Calculated properties

DD-PBE0 on HSE06 geometries run on monoclinic hafnium dioxide (P2_1/c), nearest-neighbor F(O)–Nb(Hf) pair, q = +1, S = 1/2, 3-fold coordinated O site with a mean Hf–O distance of 2.08 Å, approximate C1 symmetry finished: spin population summed over all F atoms = 0.03 electrons, spin population summed over all Hf atoms = 0.02 electrons, spin population summed over all Nb atoms = 0.78 electrons, spin population summed over all O atoms = 0.16 electrons
HSE06 ΔSCF on r²SCAN+rVV10 geometries run on hydroxylated α-cristobalite SiO2(101) (single silanols, 4.9 OH/nm²), C atom (in a molecule with no bond to the surface; bonded to 2 H and 2 C; one of 2 alike) of intact adsorbed (1,3-cyclohexadiene)(methylcyclopentadienyl)iridium, areal coverage of 0.61 per square nanometer (remark: not checked against measurements) finished: core-level C 1s binding-energy shift (relative to C bonded to 2 H and 2 C in gaseous Ir(MeCp)(chd)) = 0.13 eV